First-principles data

Compound & Symmetry & Method & Result \\
\hline
Sr3Ga4Sn2 & C2/m & r2SCAN meta-GGA & volume 28 Å³ per atom \\
tetragonal lanthanum platinum zinc germanide La$_2$Pt$_3$ZnGe$_4$ & No. 115 & r2SCAN meta-GGA & states at Fermi level with spin-orbit coupling 0.37 per eV per atom \\
GdYBr6 & C2 & r2SCAN+rVV10 & field gradient Vzz (Gd) 2.02 ×10²¹ V/m²; field gradient's asymmetry (Gd) 0.28; quadrupole coupling size (Gd) 62.0 MHz; highest NQR line (Gd) 31.4 MHz; field gradient Vzz (Y) 0.57 ×10²¹ V/m²; field gradient's asymmetry (Y) 0.13 \\
rhombohedral intermetallic Y$_2$Ir$_3$Al & No. 166 & r2SCAN meta-GGA & bulk modulus 172 GPa \\
La4SiSbTe2 & P2/m & r2SCAN+rVV10 & volume 33 Å³ per atom \\
tetragonal Zr$_2$Fe$_2$Rh$_2$GaAl & No. 115 & r2SCAN meta-GGA & colour CIELAB (L*) 73; colour CIELAB (a*) 0.00; colour CIELAB (b*) -3; colour CIELAB (C*) 3 \\
monoclinic Cu$_2$InSeS$_2$ & No. 9 & r2SCAN meta-GGA & elastic constant (C46) -9.4 GPa \\
In2Ga3P3S3 & Pmm2 & r2SCAN meta-GGA & energy above hull 32 meV/atom; cohesive energy 3.54 eV/atom; density 4.09 g/cm³ \\
C20H32Cl2CuN4O12 & P-1 & r2SCAN+rVV10 & net moment 0.0 μB per atom \\
orthorhombic copper chromium tantalum sulfide CuCrTaS$_4$ & No. 74 & r2SCAN meta-GGA & energy of formation -1.0 eV per atom \\
hexagonal thallium tin bromide Tl$_5$Sn$_3$Br$_{12}$ & No. 189 & r2SCAN+rVV10 & shear modulus 5.9 GPa; Young's modulus 16.1 GPa; Poisson ratio 0.36; density 5.72 g/cm³; hydrostatic bulk modulus 19.8 GPa; universal anisotropy index 0.02 \\
monoclinic barium scandium oxide BaSc$_2$O$_4$ & No. 15 & r2SCAN meta-GGA & bulk modulus 129 GPa \\